Simulation summary

We ran DFT-PBEsol on TiMgN2(11-20) [R-3m] (t_film = 13.5 Å) and found that its electron affinity is 3.49 eV.
We ran r2SCAN+D3(BJ)-ATM on P_N (next to 3 Sc and 3 Ti) in Ti2Sc2N3 [P-1] (site fraction 1/15) (remark: doubtful: it includes the strain energy of another functional's geometry) and found that its substitution energy is 3.24 eV.
When neutral Li_i in Al3GaIn3P7 [Imm2] (periodic cell with 28 atoms) is calculated with DFT-r2SCAN, the largest shift of a host atom is 0.098 Å.
When Li_Ag in Ga4Zn7Ag [P-3m1] (site fraction 1/4) is calculated with DFT-HSE06, the density of states within about 0.4 eV of the Fermi level is 0.252 states/eV per atom.
We ran WC on Hf4Co7Ge6 [Im-3m] and found that its density of states within about 0.4 eV of the Fermi level is 0.516 states/eV per atom.
When FeTa [Pm-3m] is calculated with HISS, the magnetic moment is 0.47 μB per atom.
When Fe2Rh8Zn2Sn3Pb [I4/mmm] is calculated with MACE-MPA-0 (machine-learned potential), the bulk modulus is 169 GPa.
We ran DFT-r2SCAN on Sn4Au2Ni [C2/m] and found that its lattice constant a is 12.73 Å, its lattice constant b is 4.131 Å, its lattice constant c is 6.834 Å, its density is 10.08 g/cm³, its mean distance to the nearest neighbour is 2.659 Å and its β of the conventional cell is 121.8 °.